Simulation summary

## β-Si3N4 (P63/m), Pt on Si's site, charge +1, spin 1/2, about Cs symmetry, nucleus: N with 2 Si at 1.72 to 1.74 Å and 1 Pt at 1.96 Å, 1.96 Å from the atom with the most spin, mean of 2 alike
HSE06 results
isotropic ¹⁴N hyperfine coupling a: 3.73 MHz
axial ¹⁴N hyperfine coupling b (A∥ = a + 2b): 8.44 MHz
quadrupole coupling eQVzz/h of ¹⁴N: 3.81 MHz
field-gradient asymmetry η: 0.83
net spin on the atom (in its Voronoi cell): 0.137 electrons
net s spin on the atom (in its PAW sphere): 0.003 electrons

## wurtzite gallium mononitride, gallium vacancy defect, charge -2, spin 1/2, about Cs symmetry, nucleus: N with 3 Ga at 1.92 to 1.93 Å, with the most spin
PBEsol on HSE06 geometries results
isotropic ¹⁴N hyperfine coupling a: 22.3 MHz
axial ¹⁴N hyperfine coupling b (A∥ = a + 2b): 26.4 MHz
quadrupole coupling eQVzz/h of ¹⁴N: 1.80 MHz
net spin on the atom (in its Voronoi cell): 0.583 electrons